DFT results

At the BEEF-vdW level, Ni-site Pt (PtNi) in TiCoNiCu (space group Pmmm) (1 in 8) (remark: doubtful: it includes the strain energy of another functional's geometry) shows a substitution energy of -0.60 eV. According to DFT (PBEsol), InPO₄ (space group I4̄) has a ΔEf of -2.02 eV/atom. According to PET-OMat-S (machine-learned potential), a neutral Se vacancy in CuMnSeTe (space group Cm) (32-atom cell, from the pure elements) has an E_f of 3.11 eV. At the DFT (PBEsol) level, a (100)-oriented film of Mg₂Ir₃Zn₆ (about 9 Å thick (on the ordered crystal's own axes)) shows an electronic density of states near the Fermi level (within about 0.2 eV) of 0.484 states/eV per atom.